Compound & Symmetry & System & Functional & Remark & Cleavage energy [J/m2] \\
\hline
CdP2SnS6 & R-3 & sheet, 3 layers & PBE+D2 & doubtful: it includes the strain energy of another functional's geometry & 0.17 \\